Crystal & System & Functional & Remark & Fermi contact term a for ¹⁰⁷Ag [MHz] & Axial component b of the ¹⁰⁷Ag hyperfine tensor (A$_{∥}$ = A$_{iso}$ + 2b) [MHz] \\
\hline
α-quartz silicon(IV) oxide & silver at an interstitial site, charge +2, spin 1/2, about C2 symmetry, nucleus: Ag with 6 O at 2.06 to 2.50 Å, part of the defect and with the most spin & hybrid DFT (HSE06) & transition-metal guests' couplings missed their lab check; the orbital term is left out, and may be large & -17.7 & -39.0 \\
diamond cubic elemental silicon & substitutional silver impurity, charge -2, spin 1/2, about C1 symmetry, nucleus: Ag with 4 Si at 2.40 to 2.44 Å, part of the defect, 2.44 Å from the atom with the most spin & PBEsol on HSE06 geometries & transition-metal guests' couplings missed their lab check; the orbital term is left out, and may be large & 3.38 & -10.9 \\